thermal Ni(dmap)2/O2/NH3 ALD process for Ni on Ni(111), doses: 10 Pa for 2 s then 100 Pa for 10 s then 100 Pa for 10 s, with 5 s purges, dmap: 1-dimethylamino-2-propoxide | a mean-field microkinetic model on r2SCAN+rVV10//rev-vdW-DF2 (worse than guessing on published processes) (remark: this model missed its lab check; the model has no sink for the precursor's carbon, so any that stays limits growth; saturation is unsure, as dense layers rebuild the surface; self-limited growth) | net Ni GPC at 300 °C: 3.6 atoms/nm² | net Ni GPC at 400 °C: 3.4 atoms/nm²